DFT results

The (001) surface plane of rutile ruthenium dioxide (thickness t = 6.2 Å) was studied in DFT-r2SCAN, where its surface energy equals 1.97 J/m2.
The (001) surface plane of Rh₃Te₄ (space group C2/m) (thickness t = 5.9 Å) was studied in AM05 (remark: doubtful: it includes the strain energy of another functional's geometry), where its surface energy equals 1.16 J/m2.
The (112̄0) surface plane of NaLiCl₂ (space group R3̄m) (thickness t = 11.3 Å) was studied in PET-OMAD-S (machine-learned potential), where its surface energy equals 0.32 J/m2.
The (110) surface plane of cubic indium nitride (thickness t = 3.5 Å) was studied in BLYP, where its surface energy equals 0.87 J/m2.
The (010) surface plane of CdZnSe₂ (space group Cm) (thickness t = 10.3 Å) was studied in DFT-PBEsol, where its surface energy equals 0.32 J/m2.
Within PET-MAD-S 1.6 (machine-learned potential), the (100) surface of Co2GeSi (space group P21) (9.1 Å film) is found to have a surface energy of 1.53 J/m2.
The (010) surface plane of TiTa (space group Cmmm) (thickness t = 13.9 Å) was studied in DFT-PBE, where its surface energy equals 2.05 J/m2.
The (112̄0) surface plane of InAl₂Sb₃ (space group P3m1) (thickness t = 6.6 Å) was studied in PET-OMAD-S+D3(BJ) (machine-learned potential), where its surface energy equals 0.77 J/m2.
Within DFT-PBEsol, the (100) surface plane of RhCuAl₄ (space group I422) (thickness t = 6.0 Å) (remark: doubtful: it includes the strain energy of another functional's geometry) is found to have a surface energy of 1.71 J/m2.
The (100) surface plane of LiCu₃ (space group I4/mmm) (thickness t = 5.5 Å) was studied in PET-MAD-S 1.6 (machine-learned potential), where its surface energy equals 1.36 J/m2.
Within PET-OMAD-S (machine-learned potential), the (112̄0) surface plane of WC-type molybdenum phosphide (thickness t = 6.4 Å) is found to have a surface energy of 2.53 J/m2.
The (001) surface plane of Ni₃Sn₂Sb₂ (space group C2/m) (thickness t = 15.3 Å) was studied in PET-OMat-S (machine-learned potential), where its surface energy equals 0.68 J/m2.
The (010) surface of C54 TiSi2 (space group Fddd) (4.1 Å film) was studied in DFT-PBE (remark: doubtful: it includes the strain energy of another functional's geometry), where its surface energy equals 1.91 J/m2.
The (010) surface plane of K₂PtS₂ (space group Immm) (thickness t = 6.9 Å) was studied in PET-OMat-S (machine-learned potential), where its surface energy equals 0.36 J/m2.
The (100) surface plane of hafnium silicon selenide (HfSiSe) (space group P4/nmm) (thickness t = 3.6 Å) was studied in DFT-r2SCAN, where its surface energy equals 1.01 J/m2.
The (112̄0) surface plane of NbSiC₂ (space group R3m) (thickness t = 4.8 Å) was studied in optB88-vdW (remark: doubtful: it includes the strain energy of another functional's geometry), where its surface energy equals 1.99 J/m2.
The (100) surface plane of HZO (HfZrO₄) (space group Pmmn) (thickness t = 5.4 Å) was studied in PET-OMat-S (machine-learned potential), where its surface energy equals 1.68 J/m2.
Within optB88-vdW, the (010) surface plane of Ti₂SiGe (space group P6̄m2) (thickness t = 5.2 Å) (remark: doubtful: it includes the strain energy of another functional's geometry) is found to have a surface energy of 1.87 J/m2.
Within DFT-r2SCAN, the (010) surface plane of NbVO₅ (space group Cm) (thickness t = 7.4 Å) is found to have a surface energy of 0.52 J/m2.
Within PET-OMat-S (machine-learned potential), the (100) surface of KMgBi (space group P4/nmm) (9.7 Å film) is found to have a surface energy of 0.35 J/m2.
Within DFT-PBE, the (001) surface of Hf3CN2 (space group I4/mmm) (20.7 Å film) is found to have a surface energy of 1.25 J/m2.
Within PET-OMat-S (machine-learned potential), the (11-20) surface of RuNi (space group R-3m) (9.2 Å film) is found to have a surface energy of 2.46 J/m2.
Within revPBE, the (001) surface plane of WMo₂Si₆ (space group C222) (thickness t = 19.7 Å) (remark: doubtful: it includes the strain energy of another functional's geometry) is found to have a surface energy of 1.88 J/m2.
Within DFT-PBE, the (11-20) surface of BaZrO2 (space group R3m) (3.7 Å film) is found to have a surface energy of 0.19 J/m2.